SCAN+rVV10 gives HfCuGa (No. 187) a cell volume per atom of 15.6 Å³ per atom.

MACE-MPA-0 (machine-learned potential) predicts that Hg2Cd4SeTe5 (P3m1) has a cell volume per atom of 35.9 Å³ per atom.